Calculations on Y2RuSn2 [C2/m] with DFT-r2SCAN yield an absorption of a small sphere in water (400 to 700 nm) of 17 μm²/μm³ and an absorption of a small sphere in water (700 to 1350 nm) of 5.8 μm²/μm³.
With r²SCAN+rVV10, we obtain for C15H13Cl2N5Zn [C2/c] a distance to the next valence band of 0.00 eV.